First-principles data

A neutral Cu vacancy in Sr2CuAsO6 (space group Fm-3m) (40-atom cell, from the pure elements) was studied in SevenNet-0 (machine-learned potential), where its formation energy equals 2.79 eV.
ScGaAl2P4 (space group Pm) was studied in DFT (PBEsol), where its harmonic average of the effective mass of holes over crystal directions equals 0.762 m₀.